Calculated properties

r2SCAN+U run on AlCoLiF₆ [No. 102] finished: volume = 10.3 Å³/atom
r²SCAN run on Al₃Ta₅B [No. 193] finished: volume = 15.6 Å³/atom
r²SCAN run on CuAgAuAl [F-43m] finished: volume = 15.1 Å³/atom
r2SCAN+U+rVV10 run on MnKFrCl₄ [No. 11] finished: volume = 31.0 Å³/atom
r²SCAN run on MgAs₂O₄ [No. 135] finished: volume = 14.0 Å³/atom
r2SCAN+rVV10 run on Sr₄GeP₄ [No. 218] finished: volume = 27.0 Å³/atom
r²SCAN run on Mo₂Ti₆Zr [No. 164] finished: volume = 17.4 Å³/atom
r²SCAN run on Zr₄NS [No. 109] finished: volume = 18.6 Å³/atom
r²SCAN run on CoZrGe₂ [No. 129] finished: volume = 16.1 Å³/atom
r²SCAN run on GdBa₂O₃Br [No. 129] finished: volume = 21.8 Å³/atom
r²SCAN run on NiHfB₃ [No. 63] finished: volume = 9.3 Å³/atom
r²SCAN run on Pd₃NiZrHf₂As₄ [No. 6] finished: volume = 17.6 Å³/atom
r2SCAN+rVV10 run on PuLa₂Na₃S₆ [No. 12] finished: volume = 24.6 Å³/atom
r2SCAN+rVV10 run on K3Y3MnS8 [R-3m] finished: volume = 25.9 Å³/atom
r²SCAN run on AmMgH4 [Cmc21] finished: volume = 11.3 Å³/atom
r²SCAN run on NiAuSb2 [P-3m1] finished: volume = 20.4 Å³/atom